DFT results

hexagonal Cu₃Ge [P6₃/mmc, no. 194] / HSE06 (remark: doubtful: it includes the strain energy of another functional's geometry) / E_form -0.03 eV per atom
monoclinic NiSe₆F₂ [C2/m, no. 12] / BEEF-vdW / electron effective mass m* 1.17 m₀
Pt4S3Se3Te2 [Cm], sheet, 1 layer / r²SCAN+D3(BJ) / E_form -0.36 eV per atom
6R-TaSe₂, Mn-for-Ta substitution (site 2 of 2), 1 out of 8 / LDA (remark: doubtful: it includes the strain energy of another functional's geometry) / ΔE_sub 1.87 eV
rhombohedral K₃CuC₄N₄ [R3c, no. 161], As-for-C substitution (2-fold site), 1 out of 8 / PBEsol+SOC / total spin moment m_s of the cell 0.999 Bohr magnetons / largest atomic spin magnetic moment 0.287 Bohr magnetons / largest single-atom μ_orb (magnitude) 0.221 Bohr magnetons
rhombohedral CaAuAl₄Ge₂ [R3̄m, no. 166], neutral missing Ge atom, 32-site supercell, all Δμ = 0 relative to the elemental phases / SevenNet-0 (machine-learned potential) / E_form 1.30 eV
delafossite CuGaO2 [R-3m], (10-10) surface, 5.1 Å film / r²SCAN / mean nearest-neighbor separation 1.808 Å / slab thickness d between the centres of the outermost atoms 5.904 Å / min. internuclear distance 1.724 Å
Mg2NiSi [P63/mmc], (10-10) surface, 7.1 Å film / r²SCAN / mean density of states in a window of roughly ±0.4 eV centred on E_F 0.414 states/eV per atom
Zr2Ge, (100) film, about 10 Å thick, with Ti for the outermost Zr / r²SCAN (remark: doubtful) / work function φ 3.78 eV
BaTiBi3 [P63/mmc], (10-10) surface, 6.5 Å film / BEEF-vdW / mean density of states in a window of roughly ±0.2 eV centred on E_F 0.987 states/eV per atom
tetragonal Ti₂ZnAl [P4/mmm, no. 123] / MS1 / calculated VBM–CBM gap 0.00 eV
YHfNi2Al4 [Amm2], (010) surface, 8.1 Å film / GGA-PBEsol / work function φ 4.20 eV
orthorhombic Fe₂Co₇Si₃ [Immm, no. 71] / GGA-PBEsol / net spin moment 1.17 μ_B/atom
cubic Fe₄PtPd [F4̄3m, no. 216] / HSE06 / mean density of states in a window of roughly ±0.4 eV centred on E_F 0.383 states/eV per atom / spin polarization near the Fermi level -41.61 % / largest atomic spin magnetic moment 3.148 Bohr magnetons
tetragonal In₄GaNAs₄(100) [I4̄, no. 82], film 13.6 angstroms in thickness / r²SCAN / mean nearest-neighbor separation 2.348 Å / slab thickness d between the centres of the outermost atoms 12.64 Å / min. internuclear distance 2.175 Å
tetragonal YZn₆Ga₂ [P4/mmm, no. 123], neutral Ga on the Y site, 36-atom supercell / optPBE-vdW / mean density of states in a window of roughly ±0.4 eV centred on E_F 0.274 states/eV per atom